| Compound | Functional | Remark | Interfacial cleavage energy [J m-2] | Work of adhesion (limited to the metal's work of cohesion) [J m-2] | Angle of contact [°] | measured |
|---|---|---|---|---|---|---|
| Au(001) on Al2O3(11−20) (corundum structure) | r²SCAN+rVV10 | this method failed a lab check: a work of adhesion's change between two substrates | 0.800 | 0.801 | 115 | Au on Al2O3: work of adhesion 0.265 J/m² (liquid metal, at metal's melting point) |